DFT results

Na2TaNO6 (space group R32, no. 155) by PET-MAD-S 1.6 (machine-learned potential) => lowest zone-center optical phonon frequency (negative if imaginary) -196.7 1/cm
KCuTiN2 (space group P-4m2, no. 115), biaxially strained by +0.5% in the (001) plane by DFT (PBEsol) => lowest zone-center optical phonon frequency (negative if imaginary) 90.24 1/cm
potassium tetrafluoroscandate (space group I-4m2, no. 119) by PET-MAD-S 1.6+D3(BJ) (machine-learned potential) => lowest zone-center optical phonon frequency (negative if imaginary) -161.2 1/cm
InAlAsSb (space group Pmm2, no. 25), +3.6% strain along the [001] axis, no transverse cell relaxation by MACE-MPA-0+D3(BJ) (machine-learned potential) => lowest zone-center optical phonon frequency (negative if imaginary) 56.73 1/cm
RbLuSe2 (space group R-3m, no. 166), +3% strain along the [0001] axis, no transverse cell relaxation by SevenNet-0+D3(BJ) (machine-learned potential) => lowest zone-center optical phonon frequency (negative if imaginary) 56.40 1/cm
ordered Ag3P0.5As0.5 (space group P4/mmm, no. 123) by PET-OMAD-S (machine-learned potential) => lowest zone-center optical phonon frequency (negative if imaginary) 33.47 1/cm
TiWC (space group P3m1, no. 156), 10 GPa by RPBE => lowest zone-center optical phonon frequency (negative if imaginary) 185.0 1/cm
Cd5SSe2Te2 (space group R3m) by Stillinger-Weber (force field) => lowest zone-center optical phonon frequency (negative if imaginary) 36.19 1/cm
BaCdBiF (space group P4/nmm), +1% uniaxial strain along [001] by PET-MAD-S 1.6 (machine-learned potential) => lowest zone-center optical phonon frequency (negative if imaginary) 42.76 1/cm
CaSbBr (space group Fdd2) by PET-MAD-S 1.6 (machine-learned potential) => lowest zone-center optical phonon frequency (negative if imaginary) -45.35 1/cm
TiSiC2 (space group R3m, no. 160) by MACE-MPA-0 (machine-learned potential) => lowest zone-center optical phonon frequency (negative if imaginary) 137.1 1/cm
HfZrTi2O8 (space group Cmm2, no. 35) by PET-MAD-S 1.6 (machine-learned potential) => lowest zone-center optical phonon frequency (negative if imaginary) 34.12 1/cm
GeTiO4 (space group F-43m) by DFT (PBEsol) => lowest zone-center optical phonon frequency (negative if imaginary) -55.28 1/cm, average high-frequency dielectric constant 2.643, n_avg (long-wavelength limit, mean over directions) 1.626, birefringence (ne − no) 0.000
ZrNb2 (space group Fd-3m, no. 227) by PET-OMat-S (machine-learned potential) => lowest zone-center optical phonon frequency (negative if imaginary) 109.1 1/cm
PdNi6In5 (space group Imm2, no. 44) by SevenNet-l3i5 (machine-learned potential) => lowest zone-center optical phonon frequency (negative if imaginary) 41.45 1/cm
3R-MoSSe by GFN1-xTB (tight binding) (remark: doubtful: it relaxed to a cell whose proportions differ from the given one's by over 8%) => lowest zone-center optical phonon frequency (negative if imaginary) 168.3 1/cm
ordered Sn0.5Ge0.5O2 (space group Cmmm, no. 65), 5 GPa by rigid-ion Morse (force field) => lowest zone-center optical phonon frequency (negative if imaginary) 177.4 1/cm
L10 PtFe (space group P4/mmm) by DFT (PBE) => lowest zone-center optical phonon frequency (negative if imaginary) 156.8 1/cm
wurtzite InSb (space group P63mc) by r2SCAN meta-GGA => lowest zone-center optical phonon frequency (negative if imaginary) 31.68 1/cm
TiCoCuPt (space group P4mm, no. 99) by PET-OMat-S (machine-learned potential) => lowest zone-center optical phonon frequency (negative if imaginary) 121.9 1/cm
LiSnO3 (space group P4mm, no. 99) by SevenNet-0 (machine-learned potential) => lowest zone-center optical phonon frequency (negative if imaginary) 95.26 1/cm
LaRu3Si2 (space group P6/mmm, no. 191) by DFT (PBE) => lowest zone-center optical phonon frequency (negative if imaginary) 37.40 1/cm
Al4SbPAs2 (space group Pm, no. 6), [001] axis strained uniaxially by +0.75% by GFN1-xTB (tight binding) => lowest zone-center optical phonon frequency (negative if imaginary) -35.42 1/cm
LiInIr4O8 (space group F-43m, no. 216) by SevenNet-0 (machine-learned potential) => lowest zone-center optical phonon frequency (negative if imaginary) 55.77 1/cm
cassiterite (tin dioxide), [001] axis strained uniaxially by -2% by rigid-ion Morse (force field) => lowest zone-center optical phonon frequency (negative if imaginary) 169.9 1/cm
TaCr2 (space group P6_3/mmc, no. 194), 15 GPa by DFT (PBEsol) => lowest zone-center optical phonon frequency (negative if imaginary) 91.93 1/cm
ZrSi7C8 (space group P3m1, no. 156) by PET-OMAD-S (machine-learned potential) => lowest zone-center optical phonon frequency (negative if imaginary) 16.02 1/cm
GaAlNP (space group P3m1), -0.8% biaxial strain in the (0001) plane by SevenNet-l3i5 (machine-learned potential) => lowest zone-center optical phonon frequency (negative if imaginary) 53.01 1/cm
ordered PtS0.5Se0.5 (space group P-6m2, no. 187) by MACE-MPA-0 (machine-learned potential) => lowest zone-center optical phonon frequency (negative if imaginary) -163.7 1/cm
AuZr2 (space group I4/mmm, no. 139) by PET-OMat-S (machine-learned potential) => lowest zone-center optical phonon frequency (negative if imaginary) 80.30 1/cm
Li6BiAs (space group P4/mmm, no. 123) by MACE-MPA-0 (machine-learned potential) => lowest zone-center optical phonon frequency (negative if imaginary) 33.21 1/cm
t-zirconia by DFT (PBE) (remark: doubtful) => lowest zone-center optical phonon frequency (negative if imaginary) 73.17 1/cm, birefringence (ne − no) -0.158; vs lab value: ZrO2 (phase not stated): size of the birefringence = 0.07